Computed values

Crystal; System; Functional; Remark; Energy change of the reaction [eV]
4H-SiC (0001) surface with the remaining sites H-covered; "reaction NH2* → NH* + H* (decomposition of an adsorbed fragment; the group's H moves to a surface Si atom that is two bonds from its site) at two neighbouring top atoms (Si-NH2 and bare Si), 0.98 nm² supercell"; ωB97M-V//r²SCAN+rVV10; not checked against measurements; 0.99